Computed values

With r²SCAN+rVV10, we obtain for the reaction O-H* + O-Mg(C5H5)* → (O)2Mg* + CpH (later ligand exchange; following O-H* + MgCp2 → O-Mg(C5H5)* + CpH; the grafted Mg is bonded to one O and one OH of the surface) on a-InGaZnO₄ surface, OH coverage 6.9 nm⁻² (1.16 nm² cell) (remark: this method missed its lab check on barriers; may be largely strain; one patch of a glass that a learned potential made) an activation barrier of 0.65 eV, a reverse barrier (from the adsorbed products) of 0.32 eV and an overall barrier (largest rise from any state to a later one, desorption included) of 1.19 eV. With harmonic transition-state theory on r²SCAN+rVV10//rev-vdW-DF2, we obtain for the dissociation of adsorbed Ti(NH)Br₂ into adsorbed TiNBr₂ and H on the N/Ti-terminated TiN(100) surface (remark: the same calculation in rev-vdW-DF2 missed its lab check on barriers) a log10 of the forward rate constant in s⁻¹ (200 °C) of 0.2, a log10 of the forward rate constant in s⁻¹ (300 °C) of 2.3, a log10 of the forward rate constant in s⁻¹ (400 °C) of 3.8 and a log10 of the backward rate constant in s⁻¹ (300 °C, per site at unit coverages) of 6.9.